Task: estimate the r2SCAN meta-GGA result for γ-Ag2WO4 in Fd-3m.
Answer: nearest neighbours (W–O) 1.79 Å and nearest neighbours (Ag–O) 2.48 Å

Q: What does r2SCAN meta-GGA give for Zr5Rh3 in P63/mcm?
A: The nearest neighbours (Zr–Zr) is 2.76 Å and the nearest neighbours (Zr–Rh) is 2.77 Å.

Q: What does r2SCAN meta-GGA give for Y3Mg3IrZn2 in No. 189?
A: The nearest neighbours (Mg–Ir) is 2.77 Å, the nearest neighbours (Mg–Zn) is 2.86 Å and the nearest neighbours (Y–Ir) is 2.92 Å.

Task: estimate the r2SCAN meta-GGA result for ScHf6Zr in No. 38.
Answer: nearest neighbours (Hf–Hf) 3.13 Å, nearest neighbours (Hf–Zr) 3.14 Å and nearest neighbours (Sc–Hf) 3.14 Å

Q: What does r2SCAN meta-GGA give for Ca6AgGa5 in No. 65?
A: The nearest neighbours (Ca–Ga) is 3.15 Å and the nearest neighbours (Ca–Ag) is 3.17 Å.

Task: estimate the r2SCAN meta-GGA result for Cu2InIrO6 in C2/c.
Answer: nearest neighbours (Cu–O) 1.89 Å, nearest neighbours (Ir–O) 1.89 Å and nearest neighbours (In–O) 2.15 Å

Q: What does r2SCAN meta-GGA give for Mg8IrGe2 in C2/m?
A: The nearest neighbours (Mg–Ir) is 2.66 Å and the nearest neighbours (Mg–Ge) is 2.76 Å.

Task: estimate the r2SCAN meta-GGA result for Cu6MnCm4S10 in No. 2.
Answer: nearest neighbours (Cu–S) 2.25 Å, nearest neighbours (Mn–S) 2.54 Å and nearest neighbours (Cm–S) 2.81 Å

Q: What does r²SCAN+U give for Li5MnO4 in No. 2?
A: The nearest neighbours (Li–O) is 1.88 Å and the nearest neighbours (Mn–O) is 1.94 Å.

Task: estimate the r²SCAN+U result for Ca2LaUO6 in No. 7.
Answer: nearest neighbours (U–O) 2.12 Å, nearest neighbours (Ca–O) 2.28 Å and nearest neighbours (La–O) 2.37 Å

Q: What does r²SCAN+U give for BaMnO2 in No. 62?
A: The nearest neighbours (Mn–O) is 1.96 Å and the nearest neighbours (Ba–O) is 2.62 Å.

Task: estimate the r2SCAN meta-GGA result for CaCrPa2O8 in No. 65.
Answer: nearest neighbours (Cr–O) 1.91 Å, nearest neighbours (Pa–O) 2.14 Å and nearest neighbours (Ca–O) 2.21 Å

Task: estimate the r²SCAN+rVV10 result for C11H16N4O2S in No. 2.
Answer: nearest neighbours (H–O) 0.98 Å, nearest neighbours (H–N) 1.02 Å, nearest neighbours (C–H) 1.08 Å, nearest neighbours (C–N) 1.32 Å, nearest neighbours (C–O) 1.35 Å and nearest neighbours (C–C) 1.39 Å

Task: estimate the r²SCAN+rVV10 result for NaTlNpCl5 in No. 15.
Answer: nearest neighbours (Na–Cl) 2.62 Å, nearest neighbours (Np–Cl) 2.72 Å and nearest neighbours (Tl–Cl) 3.11 Å

Q: What does r2SCAN meta-GGA give for Pd14CuAg in No. 38?
A: The nearest neighbours (Pd–Cu) is 2.72 Å, the nearest neighbours (Pd–Pd) is 2.72 Å and the nearest neighbours (Cu–Ag) is 2.75 Å.

Q: What does r2SCAN meta-GGA give for MoNi2Rh in No. 59?
A: The nearest neighbours (Ni–Ni) is 2.54 Å, the nearest neighbours (Mo–Ni) is 2.57 Å and the nearest neighbours (Ni–Rh) is 2.57 Å.

Q: What does r²SCAN+U give for WO(PO4) in No. 15?
A: The nearest neighbours (P–O) is 1.53 Å and the nearest neighbours (W–O) is 1.89 Å.

Q: What does r²SCAN+rVV10 give for CsVSe3 in No. 20?
A: The nearest neighbours (V–Se) is 2.29 Å and the nearest neighbours (Cs–Se) is 3.62 Å.

Task: estimate the r²SCAN+U result for Ag3CrBr2Cl6 in C2/m.
Answer: nearest neighbours (Cr–Cl) 2.33 Å, nearest neighbours (Ag–Cl) 2.59 Å and nearest neighbours (Ag–Br) 2.64 Å

Q: What does r²SCAN+rVV10 give for ZrH2Cl3 in No. 194?
A: The nearest neighbours (H–H) is 0.75 Å and the nearest neighbours (Zr–Cl) is 2.54 Å.

Task: estimate the r²SCAN+rVV10 result for C14H12INTe in No. 2.
Answer: nearest neighbours (C–H) 1.08 Å, nearest neighbours (C–N) 1.30 Å, nearest neighbours (C–C) 1.38 Å, nearest neighbours (C–Te) 2.09 Å and nearest neighbours (H–I) 2.86 Å

Task: estimate the r2SCAN meta-GGA result for Rb2LiCuCl6 in Fm-3m.
Answer: nearest neighbours (Cu–Cl) 2.36 Å, nearest neighbours (Li–Cl) 2.57 Å and nearest neighbours (Rb–Cl) 3.49 Å

Q: What does r2SCAN meta-GGA give for NiIr3 in No. 47?
A: The nearest neighbours (Ir–Ir) is 2.59 Å and the nearest neighbours (Ni–Ir) is 2.64 Å.

Task: estimate the r2SCAN meta-GGA result for LaYFe2Si2 in No. 99.
Answer: nearest neighbours (Fe–Si) 2.40 Å, nearest neighbours (Y–Fe) 2.92 Å and nearest neighbours (La–Fe) 3.10 Å

Task: estimate the r²SCAN+rVV10 result for Cs3Na2PuCl9 in P-3m1.
Answer: nearest neighbours (Pu–Cl) 2.59 Å, nearest neighbours (Na–Cl) 2.60 Å and nearest neighbours (Cs–Cl) 3.44 Å

Q: What does r2SCAN meta-GGA give for Zr4Pd2O in No. 227?
A: The nearest neighbours (Zr–O) is 2.32 Å and the nearest neighbours (Zr–Pd) is 2.76 Å.

Task: estimate the r2SCAN meta-GGA result for V3Mo3B4 in No. 38.
Answer: nearest neighbours (B–B) 1.82 Å, nearest neighbours (V–B) 2.29 Å and nearest neighbours (Mo–B) 2.33 Å

Q: What does r2SCAN meta-GGA give for Ti2Nb3Pd in No. 2?
A: The nearest neighbours (Ti–Pd) is 2.69 Å, the nearest neighbours (Ti–Nb) is 2.76 Å and the nearest neighbours (Nb–Nb) is 2.77 Å.

Q: What does r2SCAN meta-GGA give for Ti2Cr4C3As3 in No. 15?
A: The nearest neighbours (Cr–C) is 2.08 Å, the nearest neighbours (Ti–C) is 2.15 Å and the nearest neighbours (Cr–As) is 2.54 Å.

Q: What does r2SCAN meta-GGA give for ZrIn6 in Fm-3m?
A: The nearest neighbours (Zr–In) is 3.14 Å.

Q: What does r2SCAN meta-GGA give for HgPdF5 in No. 15?
A: The nearest neighbours (Pd–F) is 1.95 Å and the nearest neighbours (Hg–F) is 2.21 Å.

Task: estimate the r2SCAN meta-GGA result for Ho2O2Se in No. 164.
Answer: nearest neighbours (Ho–O) 2.25 Å and nearest neighbours (Ho–Se) 2.95 Å